compound  symmetry  case  functional  result  experimental value
ruthenium sesquisilicide  Pbcn  -  r²SCAN+rVV10  mass per unit volume 6.97 g/cm3; E_compound − E_competing phases -19 meV atom⁻¹; cohesive energy per atom 6.20 eV atom⁻¹  density = 6.95 g/cm³ (orthorhombic, Ru2Si3 type)
FeYB2  Pnma  -  r²SCAN  mass per unit volume 5.84 g/cm3; E_compound − E_competing phases 61 meV atom⁻¹; cohesive energy per atom 5.71 eV atom⁻¹; N(E_F) 0.27 per eV per atom  -
rock-salt indium nitride  Fm-3m  -  r²SCAN  mass per unit volume 8.48 g/cm3; cohesive energy per atom 3.52 eV atom⁻¹  InN (P63mc): density = 6.81 g/cm³ (298 K), cohesive energy = 3.86 eV per atom (heats of formation)
Hg2Pd9Ca  Fmmm  -  r²SCAN  mass per unit volume 11.78 g/cm3; E_compound − E_competing phases 29 meV atom⁻¹; cohesive energy per atom 3.60 eV atom⁻¹; N(E_F) 0.47 per eV per atom  -
Hf8Ba7KN16  R-3m  -  r²SCAN  mass per unit volume 8.90 g/cm3; E_compound − E_competing phases 206 meV atom⁻¹; cohesive energy per atom 5.79 eV atom⁻¹; N(E_F) 0.32 per eV per atom  -
Ir5Mn  P2/m  -  r²SCAN  mass per unit volume 20.00 g/cm3; E_compound − E_competing phases 18 meV atom⁻¹; cohesive energy per atom 6.64 eV atom⁻¹; N(E_F) 0.77 per eV per atom  -
PtTa7B8  Pmmn  -  r²SCAN  mass per unit volume 14.50 g/cm3; E_compound − E_competing phases 6 meV atom⁻¹; cohesive energy per atom 7.77 eV atom⁻¹; N(E_F) 0.25 per eV per atom  -
calcium orthogermanate  Fd-3m  -  r²SCAN  mass per unit volume 3.98 g/cm3; E_compound − E_competing phases 150 meV atom⁻¹; cohesive energy per atom 5.43 eV atom⁻¹  Ca2GeO4 (α): density = 3.62 g/cm³
In2AgLiSe4  P2/m  -  r²SCAN+rVV10  mass per unit volume 6.27 g/cm3; E_compound − E_competing phases 31 meV atom⁻¹; cohesive energy per atom 3.34 eV atom⁻¹  -
Ru5Ba6CsO18  P-3m1  -  r²SCAN+rVV10  mass per unit volume 6.20 g/cm3; cohesive energy per atom 5.40 eV atom⁻¹; N(E_F) 0.063 per eV per atom  -
HfTh6CeO16  Cm  nonmagnetic calculation  r²SCAN  mass per unit volume 9.70 g/cm3; cohesive energy per atom 7.85 eV atom⁻¹  -
KMo5SeS9  P-1  -  revTPSS  mass per unit volume 3.92 g/cm3; N(E_F) 0.37 per eV per atom  -
ScLuO2  R-3m  -  r²SCAN  mass per unit volume 6.60 g/cm3; E_compound − E_competing phases 79 meV atom⁻¹; cohesive energy per atom 6.65 eV atom⁻¹; N(E_F) 0.18 per eV per atom  -
AlBeHgCuTe4  Pc  -  r²SCAN+rVV10  mass per unit volume 6.15 g/cm3; E_compound − E_competing phases 9 meV atom⁻¹; cohesive energy per atom 3.16 eV atom⁻¹  -
GaBePSe  R3m  -  r²SCAN+rVV10  mass per unit volume 4.17 g/cm3; E_compound − E_competing phases 49 meV atom⁻¹; cohesive energy per atom 3.97 eV atom⁻¹  -
Ta6Mg7O15  Pm-3n  -  r²SCAN  mass per unit volume 8.08 g/cm3; cohesive energy per atom 6.26 eV atom⁻¹  -
RuLa32Te23  I-4  -  r²SCAN+rVV10  mass per unit volume 7.05 g/cm3; E_compound − E_competing phases 38 meV atom⁻¹; cohesive energy per atom 5.06 eV atom⁻¹; N(E_F) 0.49 per eV per atom  -
Hf7PbO16  P1  -  r²SCAN  mass per unit volume 10.46 g/cm3; E_compound − E_competing phases 33 meV atom⁻¹; cohesive energy per atom 7.28 eV atom⁻¹  -
GeTa13Mo7Se39  Pm  -  r²SCAN  mass per unit volume 7.51 g/cm3; E_compound − E_competing phases 27 meV atom⁻¹; cohesive energy per atom 4.92 eV atom⁻¹  -
selenium dioxide  Pbcm  -  r²SCAN+rVV10  mass per unit volume 4.40 g/cm3; cohesive energy per atom 3.52 eV atom⁻¹  SeO2 (selenolite, P42/mbc): density = 4.16 g/cm³ (calculated from X-ray cell)
Ba24HgHf5O36  P1  -  r²SCAN0  mass per unit volume 6.78 g/cm3; E_compound − E_competing phases 92 meV atom⁻¹  -
GaCo3Sc2  P6_3/mmc  -  GGA-PBEsol  mass per unit volume 6.86 g/cm3; E_compound − E_competing phases -13 meV atom⁻¹; N(E_F) 0.89 per eV per atom  -
Ga2Ca6O  P2_1/c  -  r²SCAN  mass per unit volume 2.77 g/cm3; E_compound − E_competing phases 63 meV atom⁻¹; cohesive energy per atom 3.27 eV atom⁻¹; N(E_F) 0.45 per eV per atom  -
TaZr2NaC2S2  R-3m  -  r²SCAN  mass per unit volume 6.44 g/cm3; E_compound − E_competing phases 34 meV atom⁻¹; cohesive energy per atom 6.49 eV atom⁻¹; N(E_F) 0.16 per eV per atom  -